Calculated properties

When LiSn2As2 in No. 166 is calculated with r2SCAN, the DOS within ~0.2 eV of EF is 0.294 states/eV per atom.